Computed values

Q: What does HSE06 on r2SCAN geometries give for an In atom (neighbours O at 2.05, 2.07, 2.08, 2.15 and 2.44 Å; nearest metal Zn at 3.00 Å; 4.94 Å from the defect) at an O vacancy (charge +1; the missing O was bonded to 1 In, 1 Ga and 1 Zn; nearest metals Ga at 1.7 Å, Zn at 1.9 Å, In at 2.3 Å, Ga at 2.8 Å and Ga at 3.3 Å) in low-density a-InGaZnO4 (ρ = 5.53 g/cm³) (remark: a learned potential made the glass; this form is never the stable one in HSE06)?
A: The net s spin on the atom (in its PAW sphere) is 0.003 electrons, the net p spin on the atom (in its PAW sphere) is 0.004 electrons and the net d spin on the atom (in its PAW sphere) is 0.001 electrons.